Calculated properties

Q: What does scalar-relativistic r²SCAN give for a single gas-phase pair of neutral B and Co atoms (lowest electronic state found, relative to the separated-atom limit) (remark: not checked against measurements)?
A: The interaction energy (0.35 Å apart) is 769.9 eV, the interaction energy (0.4 Å apart) is 548.9 eV, the interaction energy (0.45 Å apart) is 400.7 eV and the interaction energy (0.5 Å apart) is 294.5 eV.

Task: estimate the LAK on r²SCAN geometries result for an O atom (bonded to 1 Ga and 3 Zn; 3.56 Å from the defect) at an O vacancy (charge +2; the missing O was bonded to 2 In and 2 Zn; nearest metals In at 2.0 Å, In at 2.2 Å, Zn at 2.7 Å, Zn at 3.2 Å and Zn at 3.7 Å) in amorphous multicomponent oxide with In, Ga and Zn cations in a mole ratio of 1:3:2 (remark: such values missed their lab check; a learned potential made the glass).
Answer: quadrupole coupling C_Q of ¹⁷O 2.20 MHz

Task: estimate the LC-ωPBE-D3(BJ)/SMD//B3LYP-D4 with no outer waters result for the binding of the HO2⁻ anion to [Cr(HO2)(H2O)5]²⁺ yielding [Cr(HO2)2(H2O)4]⁺ + H2O in water (ligand, in any protonation state: peroxide) (remark: the same calculation in ωB97M-V/SMD missed its lab check; the method's mean absolute error on like measurements is 8.8 log units).
Answer: log10 of the binding constant at 25 °C 18.3

Q: What does rev-vdW-DF2 on r²SCAN+rVV10 geometries give for one Mg atom on freestanding single-layer graphene hosting a DV(555-777) defect (remark: not checked against measurements)?
A: The barrier to pass through the sheet from where it lands is 6.00 eV.

Q: What does RPBE//r²SCAN+rVV10 give for hydroxylated monoclinic HfO2(-111), with 2.3 terminal OH and 2.3 bridging OH per nm², after replacing 3.1 OH per nm² by F (1.31 nm² cell)?
A: The shift of the vacuum level from the unmodified surface (against the potential deep in the slab) is 0.55 eV.

Task: estimate the r2SCAN result for an O atom (bonded to 2 In and 1 Ga; 3.88 Å from the defect) at an O vacancy holding one H (charge -1; as H on metal; the missing O was bonded to 1 In, 1 Ga and 1 Zn; nearest metals Ga at 1.4 Å, In at 1.8 Å, Zn at 2.2 Å, In at 3.2 Å and Zn at 3.3 Å) in amorphous multicomponent oxide with In, Ga and Zn cations in a mole ratio of 4:2:3 (remark: such values missed their lab check; a learned potential made the glass; it may ionize in a larger cell; metals trap two of the electrons, and in HSE06 such forms are almost never as stable as charge +1; the sign means little, as η is near 1).
Answer: quadrupole coupling C_Q of ¹⁷O -3.95 MHz and field-gradient asymmetry η 0.94

Task: estimate the r²SCAN+rVV10//rev-vdW-DF2 result for the reaction SiH2N(C(CH3)(NCH(CH3)2))(CH(CH3)2)* → SiHN(C(CH3)(NCH(CH3)2))(CH(CH3)2)* + H* on Ni/Si-terminated NiSi(111) (remark: the same calculation in rev-vdW-DF2 missed its lab check; the surface itself rearranges).
Answer: activation barrier from the adsorbed reactant 0.02 eV

Q: What does transition-state theory on ωB97M-V//r²SCAN+rVV10 give for (2,4-dimethylpentadienyl)(ethylcyclopentadienyl)ruthenium adsorbed on a full inhibitor layer of bis(dimethylamino)dimethylsilane (bound by SiMe2(NMe2)2 + H* → SiC4H12N* + C2H7N; 2.1 per nm²), less one molecule per cell, on OH-terminated amorphous SiO2 (4.1 OH nm⁻²) (at a gas pressure of 10 Pa, in a 1.45 nm² simulation cell) (remark: not checked against measurements; one patch of a glass that a learned potential made; the reference layer relaxed to a lower form; the slab has a lower form; with estimated vibrations)?
A: The log10 of the equilibrium fractional coverage by the intact molecule, ignoring reactions (250 °C) is -6.2.